According to TM, RuCrNb2 (Fm-3m) (remark: doubtful) has a mean Fermi velocity of 3.817 10⁵ m/s.
According to r2SCAN-L, L12 Pd3Fe (under 2.5 GPa) (remark: doubtful) has a mean Fermi velocity of 2.953 10⁵ m/s.
According to GW (G0W0@PBEsol), PdBaAs (P-6m2) has a mean Fermi velocity of 4.384 10⁵ m/s.
According to PBEsol, La2AgHg (Fm-3m) has a mean Fermi velocity of 3.771 10⁵ m/s, a shear modulus (Hill average) of 13.18 GPa, a Young's modulus (Hill average) of 36.76 GPa, an elastic constant C11 of 64.63 GPa, an elastic constant C12 of 54.70 GPa and an elastic constant C44 of 24.73 GPa.
According to vdW-DF-cx, SnIn2 (Fm-3m) (at the lattice parameters of In2Ge) has a mean Fermi velocity of 9.596 10⁵ m/s.
According to vdW-DF-C09, BiAg (P63/mmc) has a mean Fermi velocity of 8.730 10⁵ m/s.
According to r2SCAN, NiAs-type ScTe (P63/mmc) ([1-100], [11-20] shear strain component = +0.75%) (remark: doubtful) has a mean Fermi velocity of 2.986 10⁵ m/s.
According to LDA, L12 AgPt3 (Pm-3m) has a mean Fermi velocity of 4.191 10⁵ m/s.
At the r2SCAN level, YHfPt2 (P4/mmm) shows a mean Fermi velocity of 4.925 10⁵ m/s.
According to revTPSS, SnGe (C2/m) (ε_biax = -3.6% in the (010) plane, all other strains zero) (remark: doubtful) has a mean Fermi velocity of 9.488 10⁵ m/s.
According to rSCAN, L12 ZrPt3 (Pm-3m) (remark: doubtful) has a mean Fermi velocity of 3.836 10⁵ m/s.
According to PBEsol, RuMoNb2 (Fm-3m) (remark: doubtful) has a mean Fermi velocity of 3.591 10⁵ m/s.